DFT results

Crystal & Case & Theory & P$_{sp}$ (half the switching charge along c) [μC/cm²] \\
\hline
wz-AlN with a cation-site Y concentration of 8.33% & (0001) layer under equibiaxial strain of -2%, one Al$_{44}$Y$_4$N$_{48}$ special quasi-random cell, domain-wall-free polarity inversion through the h-BN-like layered structure & PBEsol & 136.4 \\
wurtzite BeO with Zn on 16.7% of the cation sites & stress-free, one quasi-random Be40Zn8O48 cell, uniform polarization reversal through the layered hexagonal structure & r²SCAN & 115.2 \\
wz-BeO with a cation-site Zn concentration of 25% & σ = 0, Be$_{36}$Zn$_{12}$O$_{48}$ SQS (one configuration), homogeneous P reversal, wurtzite → h-BN-like → inverted wurtzite & PBEsol & 111.5 \\
wurtzite Zn$_{0.67}$Mg$_{0.33}$O doped with Sc (4.17% of cation sites), charge-compensated by cation vacancies (2.08% of cation sites) & σ = 0, Zn$_{29}$Mg$_{16}$Sc$_2$O$_{48}$ SQS (one configuration), homogeneous P reversal, wurtzite → h-BN-like → inverted wurtzite & LDA & 76.8 \\